## 4H-SiC, pair made of phosphorus incorporated on the carbon sublattice and a hydrogen interstitial defect (P_C–Hᵢ), 4H polytype, charge +1, spin 1/2, on the hexagonal site of C, about Cs symmetry, nucleus: P with 1 H at 1.72 Å and 4 Si at 2.15 to 2.18 Å, part of the defect, 1.72 Å from the atom with the most spin
PBEsol on HSE06 geometries results
remark: this charge is never the stable one
net spin on the atom (in its Voronoi cell): 0.108 electrons

## β-Si3N4 (space group P63/m), P on Si's site next to a vacancy of N, charge -3, spin 1/2, on the N site with 3 Si at a mean 1.74 Å, about Cs symmetry, nucleus: Si with 4 N at 1.63 to 1.78 Å, 4.07 Å from the atom with the most spin
PBEsol on HSE06 geometries results
remark: its atoms moved far from the named sites
net spin on the atom (in its Voronoi cell): 0.015 electrons

## diamond cubic Si, pair made of substitutional gold and substitutional nitrogen (AuSi–NSi), charge 0, spin 1, about C3v symmetry, nucleus: Si with 4 Si at 2.34 to 2.36 Å, 3.84 Å from the atom with the most spin, mean of 6 alike
HSE06 results
remark: the ground state is unsure
net spin on the atom (in its Voronoi cell): 0.043 electrons
net s spin on the atom (in its PAW sphere): 0.002 electrons
net p spin on the atom (in its PAW sphere): 0.011 electrons
net d spin on the atom (in its PAW sphere): 0.004 electrons

## zinc-blende SiGe, pair made of boron incorporated on the silicon sublattice and the silicon vacancy (BSi–VSi), an ordered alloy, charge -1, spin 1, about Cs symmetry, nucleus: Ge with 3 Si at 2.42 Å, with the most spin
HSE06 results
net spin on the atom (in its Voronoi cell): 0.337 electrons
net s spin on the atom (in its PAW sphere): 0.061 electrons
net p spin on the atom (in its PAW sphere): 0.141 electrons
net d spin on the atom (in its PAW sphere): 0.001 electrons

## low quartz (SiO₂), pair made of arsenic incorporated on the silicon sublattice and a fluorine interstitial defect (As_Si–Fᵢ), charge +1, spin 1/2, about C1 symmetry, nucleus: Si with 4 O at 1.59 to 1.65 Å, 2.88 Å from the atom with the most spin
DD-PBE0 on HSE06 geometries results
net spin on the atom (in its Voronoi cell): 0.000 electrons

## rutile SnO2 (space group P42/mnm), Ti on Sn's site, charge +1, spin 1/2, about C2v symmetry, nucleus: Sn with 6 O at 2.06 to 2.09 Å, 3.73 Å from the atom with the most spin, mean of 2 alike
PBEsol on HSE06 geometries results
net spin on the atom (in its Voronoi cell): -0.001 electrons

## monoclinic HfZrO₄ (space group No. 7), pair made of fluorine incorporated on the oxygen sublattice and the oxygen vacancy (FO–VO), polar orthorhombic phase, Hf and Zr in alternate (001) planes, charge 0, spin 1/2, on the O site with 2 Hf and 1 Zr at a mean 2.11 Å and the O site with 2 Hf and 2 Zr at a mean 2.19 Å, about C1 symmetry, nucleus: Hf with 5 O at 2.09 to 2.22 Å and 1 F at 2.19 Å, 3.21 Å from the atom with the most spin
HSE06 results
net spin on the atom (in its Voronoi cell): 0.174 electrons
net p spin on the atom (in its PAW sphere): 0.003 electrons
net d spin on the atom (in its PAW sphere): 0.121 electrons

## orthorhombic HfO₂ (space group No. 29), hydrogen interstitial defect (Hᵢ), charge 0, spin 1/2, about C1 symmetry, nucleus: Hf with 7 O at 2.03 to 2.27 Å, 4.66 Å from the atom with the most spin
DD-PBE0 on HSE06 geometries results
remark: this charge is never the stable one; the electron may be partly the host's own
net spin on the atom (in its Voronoi cell): 0.006 electrons

## m-ZrO₂, pair made of a hydrogen interstitial defect and a hydrogen interstitial defect (Hᵢ–Hᵢ), charge -1, spin 1/2, about C1 symmetry, nucleus: Zr with 7 O at 2.04 to 2.31 Å, 4.01 Å from the atom with the most spin
HSE06 results
remark: this charge is never the stable one
net spin on the atom (in its Voronoi cell): 0.022 electrons
net s spin on the atom (in its PAW sphere): 0.002 electrons
net d spin on the atom (in its PAW sphere): 0.017 electrons

## zinc-blende GaAs, pair made of the gallium vacancy and a hydrogen interstitial defect (V_Ga–Hᵢ), charge -1, spin 1/2, about Cs symmetry, nucleus: As with 4 Ga at 2.45 to 2.47 Å, 4.15 Å from the atom with the most spin, mean of 2 alike
PBEsol on HSE06 geometries results
remark: probably depends on the cell's size
net spin on the atom (in its Voronoi cell): 0.021 electrons

## hexagonal La₂O₃ (space group No. 164), oxygen self-interstitial (Oᵢ), charge +1, spin 1/2, about Ci symmetry, nucleus: La with 7 O at 2.29 to 2.73 Å, 2.58 Å from the atom with the most spin, mean of 2 alike
DD-PBE0 on HSE06 geometries results
remark: this charge is never the stable one
net spin on the atom (in its Voronoi cell): -0.001 electrons

## Si2N2O (space group Cmc21), Zn on Si's site, charge -1, spin 1/2, about C1 symmetry, nucleus: Si with 1 O at 1.62 Å and 3 N at 1.71 to 1.73 Å, 1.73 Å from the atom with the most spin, the higher in isotropic coupling's size of 2 such
PBEsol on HSE06 geometries results
net spin on the atom (in its Voronoi cell): 0.001 electrons

## anatase (TiO₂), iron incorporated on the titanium sublattice (FeTi), charge -2, spin 2, about D2d symmetry, nucleus: Fe with 6 O at 2.04 to 2.11 Å, part of the defect and with the most spin
r²SCAN on HSE06 geometries results
net spin on the atom (in its Voronoi cell): 3.909 electrons